crystal; symmetry; case; functional; remark; result
gas-phase dissociative electron attachment e⁻ + ScCl2(OtBu) → ScCl(OtBu)⁻ + Cl; -; -; ωB97M-V//ωB97X-D3(BJ); not checked against measurements; thermochemical threshold energy at 0 K 4.21 eV
sodium-doped tetragonal HfO2 (space group P42/nmc) with Na on 6.25% of its cation sites and compensating vacancies on 4.69% of its O sites; -; stress-free, one quasi-random Hf30Na2O61 cell; r²SCAN; "not checked against measurements; the tetragonal cell is distorted, and is tetragonal only on average"; "shortest edge of the pseudocubic cell 5.090 Å; middle edge of the pseudocubic cell 5.098 Å; longest edge of the pseudocubic cell 5.132 Å"
tetragonal tantalum monophosphide (TaP); I4_1md, no. 109; free-standing 0.57 nm thick (001) film, 4 atomic layers, unlike faces with the top one Ta-terminated, with 9 F atoms/nm² adsorbed in an ordered layer on the top face, 300 K, current along the more conductive in-plane <100> axis; PBEsol + non-self-consistent spin-orbit coupling on rescaled r2SCAN geometries; not checked against measurements; "ballistic conductance per width 5.68 G₀/nm; ballistic conductance per cross-sectional area 0.776 ×10¹⁵ S/m²; ratio to the bulk's ballistic conductance per area 21.7; ratio to the bulk's conductivity (at the same constant relaxation time) 22.3"
gaseous Ge(MeCp)2; -; name: bis(methylcyclopentadienyl)germanium; ωB97M-V//ωB97X-D3(BJ); -; "C 2p share of the orbital emptied by vertical ionization 95 %; root-mean-square radius of the orbital emptied by vertical ionization 2.7 Å"
bare (10-10) surface of GaN; -; "band of the skeletal bend at N bonded to two C and two Ga (mixed with the skeletal bend at Ga bonded to four N; rock of CH3 bonded to N; the higher in wavenumber of 2 such; one mode per cell) at the reacting site after the step Hf(NMe2)4 → Hf(NMe2)3* + NMe2*, 1.0 nm² cell"; rev-vdW-DF2; "not checked against measurements; the product may have lower forms"; infrared intensity (per cell, field normal to the surface) 2.3 km/mol
F⁻-induced rupture of the Si–Si bond in the model silicon cluster SiH(SiH3)(OH)-SiH3 in water with NH4⁺ present; -; 3 further explicit waters, etchant at 1 mol/L, its parts already together, associative path; LC-ωPBE-D3(BJ)/SMD//B3LYP-D4; "this method missed its lab check; the change with temperature is unreliable"; log10 of the Eyring rate per bond in s⁻¹ (80 °C, 1 mol/L of preassociated etchant) -0.3
(110)Si/SiO2 structure; -; "Si atom (bonded to 1 O at 1.61 Å and 3 Si at 2.33 Å; bonded to the added O; 6.4 Å into the Si from the interface) at interstitial O (charge 0; 7.9 Å into the Si from the interface) in a stack"; HSE06 ΔSCF; "atoms' shifts narrowly missed their lab check; one small model of the interface; the frozen core made Si's shifts 12% too large in test molecules"; core-level Si 2p binding-energy shift (relative to the mean line inside the Si without the defect) 0.59 eV
Ir(C2H4)2(acac) adsorbed on Ir(211) precovered with 7.7 O per nm²; -; 1.82 nm² cell, acac: acetylacetonate; r2SCAN+rVV10//rev-vdW-DF2; the same calculation in rev-vdW-DF2 missed its lab check on clean surfaces; adsorption energy (negative if bound) -2.72 eV
amorphous In-Zn oxide (In:Zn = 1:5); -; "O atom (bonded to 4 Zn; 3.96 Å from the defect) at interstitial H (charge +1; as a hydroxyl; nearest metals Zn at 2.2 Å, Zn at 2.4 Å, Zn at 2.6 Å, Zn at 2.7 Å and In at 2.8 Å)"; LAK on r2SCAN geometries; "such values missed their lab check; a learned potential made the glass"; quadrupole coupling C_Q of ¹⁷O -1.50 MHz
non-crystalline In–Ga–Zn oxide with [In]:[Ga]:[Zn] = 1:3:2; -; "O atom (bonded to 1 In, 2 Ga and 1 Zn; 2.69 Å from the defect) at an O vacancy (charge +2; the missing O was bonded to 1 In, 1 Ga and 2 Zn; nearest metals Ga at 2.0 Å, Zn at 2.1 Å, Zn at 2.5 Å, In at 2.7 Å and Ga at 3.5 Å)"; HSE06 on r2SCAN geometries; "such values missed their lab check; a learned potential made the glass; includes a lasting rearrangement of the glass"; quadrupole coupling C_Q of ¹⁷O 2.42 MHz
OH-terminated α-cristobalite SiO2(101) with 4.9 OH nm⁻² as single silanols; -; "reaction O-AlBr2* + NH3 → O-AlBr(NH2)* + HBr (co-reactant's ligand exchange; following O-H* + AlBr3 → O-AlBr2* + HBr; the grafted Al is bonded to one O and one OH of the surface), 1.63 nm² cell"; RPBE//r2SCAN+rVV10; "not checked against measurements; other bonds change too"; reaction energy (from the separated reactants to the separated products) -0.68 eV
gaseous MoCp(CO); -; name: carbonyl(cyclopentadienyl)molybdenum; CCSD(T)//ωB97X-D3(BJ); a ground state's spin is unsure; adiabatic electron affinity 0.80 eV
orthorhombic iridium monosilicide (IrSi); Pnma, no. 62; vacancy-mediated Co diffusion, on Si's site, paired with a vacancy of Si, axes b < a < c; optB86b-vdW on r2SCAN geometries; "the same calculation in r2SCAN missed its lab check; an upper bound"; activation energy of diffusion at a fixed vacancy concentration 0.38 eV
galena (lead monosulfide); -; point defect Fe_i; r2SCAN+rVV10 with HSE06 band edges; "a lower state may be missing; spin-orbit coupling matters here, and is left out; less sure for a partly filled d or f shell; a charge may not be stable; this method missed its lab check"; "transition level above valence band (+3/+2) 0.15 eV; transition level below conduction band (+3/+2) 0.66 eV"
wurtzite aluminium nitride; P6_3mc, no. 186; C_N–C_N complex, charge +3, spin 1/2, about Cs symmetry, nucleus: Al with 3 N at 1.85 to 1.86 Å and 2 C at 2.05 to 2.30 Å, 2.05 Å from the atom with the most spin; HSE06; the isotropic part lacks core polarization; "principal ²⁷Al hyperfine value (smallest in size) 85.2 MHz; principal ²⁷Al hyperfine value (middle in size) 86.1 MHz; principal ²⁷Al hyperfine value (largest in size) 113 MHz"
ZnO (P63mc) with Tl on 2.78% of the Zn sites (1.2×10²¹ cm⁻³); -; periodic array of neutral dopants, at the undoped r2SCAN lattice, no spin-orbit coupling; TASK on r2SCAN geometries; "not checked against measurements; its carriers are neither clearly free nor bound"; "shift of the valence band edge on doping (aligned at the host's cores) 0.011 eV; spectral weight kept by the valence band edge 96 %; share of the valence band edge on Tl 0.2 %; spin splitting of the valence band edge (minority minus majority) 0.024 eV"
the reaction SiBr2N(CH3)2* → N(CH3)2* + SiBr2* on Sc/Si-terminated ScSi(010) (axes c < a < b); -; -; r2SCAN+rVV10//rev-vdW-DF2; "the same calculation in rev-vdW-DF2 missed its lab check; only an estimate, as no saddle converged; further bonds break past the saddle"; activation barrier from the adsorbed reactant 0.74 eV
splitting of surface-bound SiH3N(CH3)2 into adsorbed SiH2N(CH3)2 and one hydrogen adatom on the silicon-terminated (112) face of tetragonal MoSi2 precovered with 19.4 molybdenum atoms per square nanometer; -; 1.24 nm² cell; harmonic transition-state theory on RPBE//rev-vdW-DF2; "the surface itself rearranges; the layer rearranges into a lower form than its reference; the barrier may be far too high, as the top wasn't joined to the reactant; no saddle, as the path falls straight to the products; may be too fast, as any rise to the separated fragments isn't counted; further bonds break past the saddle"; log10 of the reaction probability per collision from the gas (300 °C) 0.0
gaseous C3F6; -; name: hexafluoropropene; G0W0@ωB97X-D3(BJ)//ωB97X-D3(BJ); -; "binding energy of occupied level 7 (counted from the highest, with levels of like energy grouped) 17.8 eV; binding energy of occupied level 8 (counted from the highest, with levels of like energy grouped) 19.4 eV; binding energy of occupied level 9 (counted from the highest, with levels of like energy grouped) 19.8 eV"
non-crystalline In–Ga–Zn oxide with [In]:[Ga]:[Zn] = 1:4:1; -; O atom (neighbours Ga at 1.81 Å (which has 4 O), Zn at 1.94 Å (4 O), In at 2.01 Å (5 O)), defect-free, quenched sample 3, 1 eV broadening, energy scale calibrated to ZnO's measured peak; r2SCAN with half a core hole; "such values missed their lab check; a learned potential made the glass"; "onset of the O K-edge absorption (where the cross-section reaches 0.25 Mb) 531.92 eV; centroid of the O K-edge absorption (over 528 to 548 eV) 539.18 eV; peak energy of the O K-edge absorption (1st of 2 peaks) 536.0 eV; peak energy of the O K-edge absorption (2nd of 2 peaks) 539.4 eV"
α-Al2O3; R-3c; Ge on Al's site next to Zn on Al's site, in its lowest form at each charge; HSE06; "the supercell may bias an open shell's anisotropy; not checked against measurements"; "lowest principal value of the elastic dipole (positive if it expands the crystal) (charge +1, Fermi level at the valence band top) 5.2 eV; middle principal value of the elastic dipole (positive if it expands the crystal) (charge +1, Fermi level at the valence band top) 8.3 eV; highest principal value of the elastic dipole (positive if it expands the crystal) (charge +1, Fermi level at the valence band top) 14.6 eV"
trigonal Ni2Al3; P-3m1, no. 164; O_i–V_Al complex, vacancy on the 2d Al site; GGA-PBEsol; "not checked against measurements; a lower pair with a displaced host atom isn't counted; only metastable, as the same atoms are lower as a pair"; "formation energy relative to that of O's most stable site (extreme Ni-rich limit, where a native defect costs no energy) 2.34 eV; formation energy relative to that of O's most stable site (extreme Al-rich limit, where a native defect costs no energy) 3.60 eV; formation energy relative to that of O's most stable site (chemical potentials midway between their two extremes) 2.83 eV"
protolytic elimination of HCl from InCl3 + H2O2 to form In(OOH)Cl2 in the gas phase; -; -; collision-limit rate theory on CCSD(T)//ωB97X-D3(BJ); "the same calculation in ωB97M-V missed its lab check on rates; no saddle was found, and the real rate may be far lower"; "log10 of an upper bound on the rate constant in cm³ molecule⁻¹ s⁻¹ (100 °C, high-pressure limit) -19.5; log10 of an upper bound on the rate constant in cm³ molecule⁻¹ s⁻¹ (200 °C, high-pressure limit) -17.4; log10 of an upper bound on the rate constant in cm³ molecule⁻¹ s⁻¹ (300 °C, high-pressure limit) -15.9; log10 of an upper bound on the rate constant in cm³ molecule⁻¹ s⁻¹ (400 °C, high-pressure limit) -14.9"
reaction [Ge(OH)6]²⁻ + C2H6O2 ⇌ [Ge(C2H4O2)(OH)4]²⁻ + 2 H2O in aqueous solution; -; ligand, in any protonation state: ethylene glycol; ωB97M-V/SMD//B3LYP-D4 with 12 explicit outer waters plus a DLPNO-CCSD(T) correction found without them; not checked against measurements, and ωB97M-V/SMD's mean absolute error on binding constants is 2.5 log units; log10 of the equilibrium constant at 25 °C 4.6
half a monolayer of O in threefold-hollow sites on Mo(110), 2×1; -; band of the wag of NH2 bonded to Mo and N (one mode per cell) at the reacting site after the step N2H4 → NHNH2* + H* (N2H4 dissociates at a bond to H), 1.1 nm² cell; r2SCAN+rVV10; "such values missed their lab check in r2SCAN+rVV10; the product may have lower forms"; "harmonic wavenumber 1104 cm-1; harmonic wavenumber with D in place of H 803 cm-1"
reaction Ti(CH3NCH2)(N(CH3)2)* → Ti(N(CH3)2)* + CH3NCH2* on Si/Ti-terminated Ti5Si3(0001); -; -; harmonic transition-state theory on optB88-vdW//rev-vdW-DF2; "the same calculation in rev-vdW-DF2 missed its lab check on barriers; the program warned about an electronic state"; "log10 of the forward rate constant in s⁻¹ (200 °C) 4.8; log10 of the forward rate constant in s⁻¹ (300 °C) 6.3; log10 of the forward rate constant in s⁻¹ (400 °C) 7.3; log10 of the backward rate constant in s⁻¹ (300 °C, per site at unit coverages) 10.7"
amorphous In-Ga-Zn oxide (In:Ga:Zn = 1:2:1); -; "O atom (of a hydroxyl; neighbours Ga at 1.93 Å (which has 5 O), Ga at 1.94 Å (4 O); H at 0.970 Å; 0.97 Å from the defect) at interstitial H (charge +1; as a hydroxyl; nearest metals Ga at 2.5 Å, Ga at 2.5 Å, Zn at 2.9 Å, In at 3.0 Å and In at 3.9 Å), 1 eV broadening, energy scale calibrated to ZnO's measured peak"; r2SCAN with half a core hole; "such values missed their lab check; a learned potential made the glass"; "onset of the O K-edge absorption (where the cross-section reaches 0.25 Mb) 534.66 eV; centroid of the O K-edge absorption (over 528 to 548 eV) 540.26 eV; peak energy of the O K-edge absorption (1st of 2 peaks) 536.5 eV; peak energy of the O K-edge absorption (2nd of 2 peaks) 539.5 eV"
otherwise H-terminated 4H-SiC(000-1) with bilayer steps; -; "reaction SiH2Cl* + H* → SiH2* + HCl(g) (elimination from an adsorbed fragment; the group's Cl leaves with the other site's H, and its Si atom bonds to that site) at an atom of a step's edge and a top atom bonded to it (Si-SiH2Cl and C-H), 2.62 nm² cell"; transition-state theory on HSE06-D3(BJ)//r2SCAN+rVV10; "not checked against measurements; the products lie above the transition state"; "log10 of the rate constant of crossing the barrier in s⁻¹ (1100 °C) 2.5; log10 of the rate constant of crossing the barrier in s⁻¹ (1350 °C) 4.1; log10 of the rate constant of crossing the barrier in s⁻¹ (1600 °C) 5.3"
amorphous Ga-Zn oxide (Ga:Zn = 2:1); -; "Ga atom (neighbours O at 1.79, 1.90, 1.90 and 1.94 Å; nearest metal Ga at 3.09 Å; 4.75 Å from the defect) at an O vacancy (charge +1; the missing O was bonded to 2 Ga and 1 Zn; nearest metals Ga at 1.7 Å, Ga at 1.7 Å, Zn at 2.1 Å, Zn at 3.6 Å and Zn at 3.8 Å)"; r²SCAN; "not checked against measurements; a learned potential made the glass; this method's Ga and In couplings were 30 to 70% too small in two measured radicals; the isotropic part lacks core polarization; this form is never the stable one in HSE06"; "isotropic ⁶⁹Ga hyperfine coupling 26.2 MHz; principal ⁶⁹Ga hyperfine value (smallest in size) 24.7 MHz; principal ⁶⁹Ga hyperfine value (middle in size) 24.9 MHz; principal ⁶⁹Ga hyperfine value (largest in size) 28.9 MHz"
HfCp(NMe2)3 adsorbed on bare θ-TaN(0001), ending in Ta; -; coverage 1.12 per nm², intact; r2SCAN+rVV10; "this method missed its lab check; partly dissociated, with a bond stretched by over 18%; the surface is metastable, as it has a lower form"; adsorption energy (negative if bound) -4.57 eV
a-InZnO (In:Zn = 1:1); -; "Zn atom (bonded to 4 O; to 5 O without the defect; 3.11 Å from the defect) at interstitial H (charge -1; as a hydroxyl; nearest metals In at 2.5 Å, In at 2.5 Å, In at 2.7 Å, Zn at 2.8 Å and In at 2.9 Å)"; LAK on r2SCAN geometries; "such values missed their lab check; a learned potential made the glass; it may ionize in a larger cell; metals trap two of the electrons, and in HSE06 such forms are almost never as stable as charge +1"; quadrupole coupling C_Q of ⁶⁷Zn 20.9 MHz
amorphous SrTiO3; -; reaction Sr-O + HF → Sr-F + H-O of one molecule with one Sr-O bond, at one 2.66 Å bond picked as typical, with the attacked Sr bonded to 6 O, and the leaving O to 1 Ti and 3 Sr at angles of 96°, 98° and 107° to the bond, in the product; r2SCAN+rVV10; "a learned potential made the glass; other bonds change too; the molecule falls apart with no barrier"; "Bader charge of the attacked Sr 1.63 e; Bader charge of the leaving O -1.31 e; Bader charge of the molecule's F -0.86 e; Bader charge of the transferred H 0.63 e"